Simulation summary

optB88-vdW//rev-vdW-DF2 run on SiH overlayer on tetragonal WSi₂(112) with Si termination, surface cell area 1.24 nm² (remark: not checked against measurements; the surface itself rearranges; lies above a mixture of thinner and denser layers in rev-vdW-DF2; may be far too high, as forms that rebuild the surface were set aside) finished: average formation energy per adsorbate at a coverage of 7.2 nm⁻², relative to gas-phase SiH₄ and H₂ = -0.17 eV
optB88-vdW//rev-vdW-DF2 run on C adatom layer on the (111) face of iridium, surface cell area 1.03 nm² finished: average formation energy per adsorbate at a coverage of 11.6 nm⁻², relative to gas-phase CH₄ and H₂ = 2.62 eV, average formation energy per adsorbate at a coverage of 12.6 nm⁻², relative to gas-phase CH₄ and H₂ = 2.77 eV
r2SCAN+rVV10//rev-vdW-DF2 run on an adlayer of atomic C on Ru(0001), 1.02 nm² cell finished: average formation energy per adsorbate at a coverage of 1.0 nm⁻², relative to gas-phase CH₄ and H₂ = 1.13 eV, average formation energy per adsorbate at a coverage of 3.9 nm⁻², relative to gas-phase CH₄ and H₂ = 1.30 eV, average formation energy per adsorbate at a coverage of 5.9 nm⁻², relative to gas-phase CH₄ and H₂ = 1.54 eV, average formation energy per adsorbate at a coverage of 7.9 nm⁻², relative to gas-phase CH₄ and H₂ = 1.77 eV, average formation energy per adsorbate at a coverage of 9.8 nm⁻², relative to gas-phase CH₄ and H₂ = 2.02 eV, average formation energy per adsorbate at a coverage of 11.8 nm⁻², relative to gas-phase CH₄ and H₂ = 2.28 eV
rev-vdW-DF2 run on OH(ads) layer on MoSi₂(110) (tetragonal phase, Mo/Si-term.), surface cell area 1.25 nm² (remark: not checked against measurements; at best metastable in rev-vdW-DF2; lies above a mixture of thinner and denser layers in rev-vdW-DF2) finished: average formation energy per adsorbate at a coverage of 12.0 nm⁻², relative to gas-phase H₂O and H₂ = -0.66 eV
optB88-vdW//rev-vdW-DF2 run on CHC adlayer on the Co/Si-terminated CoSi₂(110) surface, surface cell area 1.21 nm² (remark: not checked against measurements; lies above a mixture of thinner and denser layers in rev-vdW-DF2) finished: average formation energy per adsorbate at a coverage of 7.4 nm⁻², relative to gas-phase CH₄ and H₂ = 3.56 eV, average formation energy per adsorbate at a coverage of 8.2 nm⁻², relative to gas-phase CH₄ and H₂ = 3.66 eV
RPBE//rev-vdW-DF2 run on C5H4Et adsorbed on Rh(111), surface cell area 1.57 nm² (remark: not checked against measurements) finished: average formation energy per adsorbate at a coverage of 0.6 nm⁻², relative to gas-phase CH₄ and H₂ = 7.21 eV, average formation energy per adsorbate at a coverage of 1.3 nm⁻², relative to gas-phase CH₄ and H₂ = 7.32 eV, average formation energy per adsorbate at a coverage of 1.9 nm⁻², relative to gas-phase CH₄ and H₂ = 7.44 eV, average formation energy per adsorbate at a coverage of 2.5 nm⁻², relative to gas-phase CH₄ and H₂ = 7.46 eV, average formation energy per adsorbate at a coverage of 3.2 nm⁻², relative to gas-phase CH₄ and H₂ = 8.08 eV
RPBE//rev-vdW-DF2 run on an adlayer of SiH3 on Ni/Si-terminated NiSi(111), 1.16 nm² cell (remark: not checked against measurements) finished: average formation energy per adsorbate at a coverage of 6.9 nm⁻², relative to gas-phase SiH₄ and H₂ = 0.12 eV, average formation energy per adsorbate at a coverage of 7.8 nm⁻², relative to gas-phase SiH₄ and H₂ = 0.23 eV, average formation energy per adsorbate at a coverage of 8.6 nm⁻², relative to gas-phase SiH₄ and H₂ = 0.46 eV, average formation energy per adsorbate at a coverage of 10.4 nm⁻², relative to gas-phase SiH₄ and H₂ = 0.93 eV
r2SCAN+rVV10//rev-vdW-DF2 run on adlayer of NH on Si-terminated IrSi(011) (axes b < a < c), surface cell area 1.57 nm² (remark: not checked against measurements; the surface itself rearranges; lies above a mixture of thinner and denser layers in rev-vdW-DF2) finished: average formation energy per adsorbate at a coverage of 12.7 nm⁻², relative to gas-phase NH₃ and H₂ = 0.38 eV, average formation energy per adsorbate at a coverage of 14.0 nm⁻², relative to gas-phase NH₃ and H₂ = 0.52 eV, average formation energy per adsorbate at a coverage of 14.6 nm⁻², relative to gas-phase NH₃ and H₂ = 0.59 eV
r2SCAN+rVV10//rev-vdW-DF2 run on adlayer of atomic Ru on Ru/Si-terminated CsCl-type RuSi(110), surface cell area 0.97 nm² (remark: not checked against measurements; may include the slab's own magnetism; the program warned about an electronic state) finished: average formation energy per adsorbed species at 16.5 per square nanometre, referred to solid ruthenium = 0.72 eV
rev-vdW-DF2 run on layer of adsorbed SiF on silicon-terminated TiSi₂ (111) with the C54 structure (Strukturbericht), surface cell area 1.36 nm² (remark: not checked against measurements; at best metastable in rev-vdW-DF2) finished: average formation energy ΔE_form per adsorbed species at 5.9 adsorbates/nm², with gaseous HF, SiH₄ and H₂ as references = -1.50 eV
RPBE//rev-vdW-DF2 run on N(CH₃)₂* on Mo(111), surface cell area 1.2 nm² finished: average formation energy ΔE_form per adsorbed species at 5.8 adsorbates/nm², with gaseous CH₄, NH₃ and H₂ as references = 2.52 eV
r2SCAN+rVV10//rev-vdW-DF2 run on overlayer of CHC on Si-terminated TaSi₂(10-12), surface cell area 1.53 nm² (remark: not checked against measurements) finished: average formation energy per adsorbate at a coverage of 0.7 nm⁻², relative to gas-phase CH₄ and H₂ = 2.39 eV, average formation energy per adsorbate at a coverage of 2.6 nm⁻², relative to gas-phase CH₄ and H₂ = 2.55 eV, average formation energy per adsorbate at a coverage of 3.9 nm⁻², relative to gas-phase CH₄ and H₂ = 2.57 eV, average formation energy per adsorbate at a coverage of 4.6 nm⁻², relative to gas-phase CH₄ and H₂ = 2.74 eV
rev-vdW-DF2 run on atomic C(ads) layer on ZrSi₂(021) (Si-term., c < a < b), surface cell area 0.92 nm² (remark: not checked against measurements; the surface itself rearranges; lies above a mixture of thinner and denser layers in rev-vdW-DF2) finished: average formation energy per adsorbate at a coverage of 6.6 nm⁻², relative to gas-phase CH₄ and H₂ = 1.91 eV
optB88-vdW//rev-vdW-DF2 run on adlayer of CoCp on Al/Co-terminated CoAl(110), surface cell area 0.91 nm² (remark: not checked against measurements; the program warned about an electronic state) finished: mean formation energy per adsorbate at 2.2 per nm², against Co(s), CH₄(g) and H₂(g) = 4.86 eV
optB88-vdW//rev-vdW-DF2 run on OH-covered Al-terminated γ-TiAl(110), surface cell area 1.37 nm² (remark: not checked against measurements) finished: average formation energy per adsorbate at a coverage of 0.7 nm⁻², relative to gas-phase H₂O and H₂ = -1.35 eV, average formation energy per adsorbate at a coverage of 2.2 nm⁻², relative to gas-phase H₂O and H₂ = -1.54 eV, average formation energy per adsorbate at a coverage of 8.8 nm⁻², relative to gas-phase H₂O and H₂ = -1.58 eV, average formation energy per adsorbate at a coverage of 11.0 nm⁻², relative to gas-phase H₂O and H₂ = -1.58 eV, average formation energy per adsorbate at a coverage of 13.1 nm⁻², relative to gas-phase H₂O and H₂ = -1.56 eV
RPBE//rev-vdW-DF2 run on adlayer of NiCp on Ni(111), surface cell area 0.85 nm² (remark: not checked against measurements) finished: mean formation energy per adsorbate at 1.2 per nm², against Ni(s), CH₄(g) and H₂(g) = 6.37 eV, mean formation energy per adsorbate at 2.4 per nm², against Ni(s), CH₄(g) and H₂(g) = 6.85 eV, mean formation energy per adsorbate at 3.5 per nm², against Ni(s), CH₄(g) and H₂(g) = 7.06 eV, mean formation energy per adsorbate at 4.7 per nm², against Ni(s), CH₄(g) and H₂(g) = 7.48 eV